DFT results

Crystal & Symmetry & System & Method & Remark & Result \\
\hline
monoclinic ordered AgCdIn₀.₅Ga₀.₅ & No. 6 & biaxial ε∥ = +1.2%, (001) plane & optB88-vdW & - & density of states within about 0.2 eV of the Fermi level 0.315 states/eV per atom \\
hexagonal YAl₂Ga₆ & No. 191 & - & rSCAN & doubtful: the k-mesh, or the interpolation on it, may be too coarse & density of states within about 0.2 eV of the Fermi level 0.319 states/eV per atom \\
CuIn5 & P4/mmm & -1.5% biaxial strain in the (100) plane & HSE06 & - & density of states within about 0.2 eV of the Fermi level 0.381 states/eV per atom; energy relative to the unstrained cell 3.784 meV/atom; mean in-plane stress, positive in tension -1.323 GPa \\
monoclinic Mo₅Ru₃Ni₂ & No. 8 & P = 10 GPa & optB86b-vdW & - & density of states within about 0.2 eV of the Fermi level 0.926 states/eV per atom \\